Simulation summary

According to r2SCAN, Sr2SnWO6 (R-3) has an average volume per atom of 14.0 Å³/atom.
According to r²SCAN+U+rVV10, NiFe2Cl6 (C2/m) has an E_f of -1.16 eV atom⁻¹.